Formula & Case & Theory & Remark & Ground-state O partial charge from intrinsic atomic orbitals [e] \\
\hline
atomistic model 3 of SiO$_2$ on the (001) surface of silicon & O atom (bonded to 2 Si at 1.60 Å with an angle of 163°; 5.5 Å from the defect's centre; 3.6 Å into the amorphous SiO2 from the interface) at interstitial H (charge +1; 4.8 Å into the amorphous SiO2 from the interface) in a stack & HSE06 & one small model of the interface & -0.92 \\
a-HfO$_2$/a-Al$_2$O$_3$ stack & O atom (bonded to 2 Al at 1.85 to 2.04 Å and 1 Hf at 2.19 Å; 2.3 Å from the defect's centre; 1.2 Å into the amorphous Al2O3 from the interface) at an O vacancy (charge +2; 0.5 Å into the amorphous Al2O3 from the interface) in a stack & HSE06 & one small model of the interface; includes a wider rearrangement of the stack & -0.84 \\
amorphous SiO2 on amorphous InGaZnO4 (model 2) & O atom (bonded to 2 Si at 1.59 to 1.62 Å with an angle of 133°; 4.9 Å from the defect's centre; 4.7 Å into the amorphous SiO2 from the interface) at an O vacancy (charge 0; 4.4 Å into the amorphous SiO2 from the interface) in a stack & HSE06 & one small model of the interface & -0.93 \\
Al2O3 on In0.5Ga0.5As(110) & O atom (bonded to 2 Al at 1.76 to 1.89 Å and 1 Ga at 2.05 Å; 1.0 Å into the amorphous Al2O3 from the interface) in a stack & HSE06 & one small model of the interface; the alloy is an ordered stand-in & -0.85 \\
Al2O3 on Al0.25Ga0.75N(0001) & O atom (bonded to 3 Al at 1.85 to 1.90 Å; 2.4 Å from the defect's centre; 1.3 Å into the amorphous Al2O3 from the interface at the N face (000-1) of Al0.25Ga0.75N) at an O vacancy (charge +1; spin moment 1 μB; 3.2 Å into the amorphous Al2O3 from the interface at the N face (000-1) of Al0.25Ga0.75N) in a stack & HSE06 & one small model of the interface; the glass has partly ordered & -0.87 \\
(100)-oriented orthorhombic Hf$_{0.5}$Zr$_{0.5}$O$_2$ on amorphous SiO$_2$ & O atom (bonded to 2 Si at 1.61 Å with an angle of 132°; 6.1 Å into the amorphous SiO2 from the interface) in a stack & HSE06 & one small model of the interface; the alloy is an ordered stand-in & -0.93 \\
HfO2/SiO2 on Si(001) & O atom (bonded to 2 Si at 1.59 to 1.67 Å with an angle of 139°; 3.5 Å from the defect's centre; 0.8 Å into the amorphous SiO2 from the Si/SiO2 interface at the channel's lower face) at a Si dangling bond (backed by three Si) (charge -1; 0.4 Å into the Si from the Si/SiO2 interface at the channel's lower face) in a stack & HSE06 & one small model of the interface & -0.91 \\
a-Al$_2$O$_3$/a-In$_3$GaZn$_2$O$_8$ stack & O atom (bonded to 1 H at 0.97 Å, 1 Al at 1.96 Å and 2 In at 2.19 to 2.46 Å; bonded to the added H; 0.5 Å into the amorphous Al2O3 from the interface) at interstitial H (charge +1; 1.2 Å into the amorphous Al2O3 from the interface) in a stack & HSE06 & one small model of the interface; includes a wider rearrangement of the stack & -0.75 \\
Al$_2$O$_3$/GaN(0001) stack & O atom (bonded to 2 Al at 1.82 to 1.90 Å and 1 Ga at 1.90 Å; 1.0 Å into the amorphous Al2O3 from the interface at the Ga face (0001) of GaN) in a stack & HSE06 & one small model of the interface; the glass has partly ordered & -0.82 \\
amorphous HfO2 on amorphous SiO2 & O atom (bonded to 1 Si at 1.62 Å and 2 Hf at 2.20 to 2.22 Å; 2.5 Å from the defect's centre; 0.2 Å into the amorphous HfO2 from the interface) at an O vacancy with added F (charge -1; 1.6 Å into the amorphous HfO2 from the interface) in a stack & HSE06 & one small model of the interface; includes a wider rearrangement of the stack; atoms move off their sites & -0.87 \\
Al$_2$O$_3$/In-terminated InAs(001) & O atom (bonded to 4 Al at 1.76 to 2.21 Å; 3.1 Å into the amorphous Al2O3 from the interface) in a stack & HSE06 & one small model of the interface & -0.89 \\
a-Al$_2$O$_3$/a-SiO$_2$ stack & O atom (bonded to 3 Al at 1.75 to 1.88 Å; 4.2 Å from the defect's centre; 5.3 Å into the amorphous Al2O3 from the interface) at interstitial H (charge +1; 5.1 Å into the amorphous Al2O3 from the interface) in a stack & HSE06 & one small model of the interface; includes a wider rearrangement of the stack & -0.87 \\
a-HfO$_2$/a-In$_3$GaZn$_2$O$_8$ stack & O atom (bonded to 1 Ga at 1.90 Å, 1 In at 2.13 Å and 1 Hf at 2.17 Å; 3.6 Å from the defect's centre; 1.9 Å into the amorphous In3GaZn2O8 from the interface) at N on O's site with added H (charge +2; 1.6 Å into the amorphous In3GaZn2O8 from the interface) in a stack & HSE06 & one small model of the interface; includes a wider rearrangement of the stack; a lower structure may be missing & -0.82 \\
Si$_4$O$_5$N$_2$-on-silicon system with (001) substrate orientation & O atom (bonded to 3 Si at 1.76 to 1.79 Å; 2.5 Å from the defect's centre; 2.3 Å into the Si from the interface) at interstitial H (charge +1; 0.9 Å into the Si from the interface) in a stack & HSE06 & one small model of the interface & -0.81 \\
GaN capped with SiO$_2$ on its polar surfaces & O atom (bonded to 1 H at 0.97 Å and 2 Si at 1.78 Å; 1.9 Å from the defect's centre; 2.8 Å into the amorphous SiO2 from the interface at the Ga face (0001) of GaN) at a Ga dangling bond (backed by three N) with added H (charge +2; 1.1 Å into the amorphous SiO2 from the interface at the Ga face (0001) of GaN) in a stack & HSE06 & one small model of the interface; the passivant doesn't stay bonded at the defect; a bond of the stack has broken; the defect has rebonded away from its first site & -0.76 \\
SiO2 on 4H-SiC(1-100) & O atom (bonded to 2 Si at 1.63 to 1.65 Å with an angle of 124°; 0.3 Å into the amorphous SiO2 from the interface) in a stack & HSE06 & one small model of the interface & -0.88 \\
a-ZrO$_2$/a-Al$_2$O$_3$ stack & O atom (bonded to 2 Al at 1.69 to 1.73 Å with an angle of 153°; 5.3 Å into the amorphous Al2O3 from the interface) in a stack & HSE06 & one small model of the interface & -0.94 \\
amorphous HfO2 on amorphous InGa3Zn2O8 & O atom (bonded to 1 Ga at 1.85 Å, 1 Zn at 1.85 Å and 1 In at 2.08 Å; 6.3 Å into the amorphous InGa3Zn2O8 from the interface) in a stack & HSE06 & one small model of the interface & -0.96 \\
amorphous HfO2 on monolayer MoS2 & O atom (bonded to 3 Hf at 2.06 to 2.11 Å; 1.5 Å into the amorphous HfO2 from the interface) in a stack & HSE06 on HSE06+D3(BJ) geometries & one small model of the interface & -0.79 \\
amorphous Al2O3 on amorphous Si3N4 & O atom (bonded to 3 Al at 1.78 to 1.82 Å; 0.4 Å into the amorphous Al2O3 from the interface) in a stack & HSE06 & one small model of the interface & -0.89 \\
a-Al$_2$O$_3$/a-InGa$_3$Zn$_2$O$_8$ stack & O atom (bonded to 1 H at 0.98 Å, 1 Al at 1.84 Å and 1 Ga at 1.88 Å; bonded to the added H; 0.2 Å into the amorphous InGa3Zn2O8 from the interface) at an O vacancy with added 2 H (charge +4; 0.7 Å into the amorphous InGa3Zn2O8 from the interface) in a stack & HSE06 & one small model of the interface; includes a wider rearrangement of the stack; the passivant doesn't stay bonded at the defect & -0.73 \\
amorphous Al2O3 on monolayer MoS2 & O atom (bonded to 1 H at 0.95 Å and 1 Al at 1.72 Å with an angle of 125°; 0.9 Å into the amorphous Al2O3 from the interface) in a stack & HSE06 on HSE06+D3(BJ) geometries & one small model of the interface & -0.86 \\